DFT results

## titanium nickel silicide TiNiSi₂ (P4/mmm)
LDA results
lowest optical phonon at the zone centre (negative if imaginary): 61.53 cm⁻¹